DFT results

According to hybrid DFT (HSE06), ZnInNO in Pmc2<sub>1</sub> has a calculated bandgap energy of 1.3 eV.